Computed values

[r2SCAN meta-GGA] AuCu₂Ag (#123): volume = 14.5 Å³ per atom
[r2SCAN+D3(BJ)] MgCu₃Zn₉ (#2): density of states within about 0.4 eV of the Fermi level = 0.267 states/eV per atom
[PBEsol+DMFT] LaScPtNiZn₄ (#38): theoretical band gap = 0.00 eV
[rev-vdW-DF2] HfZr3N2 (Amm2), (010) surface, 15.2 Å film: work function = 3.55 eV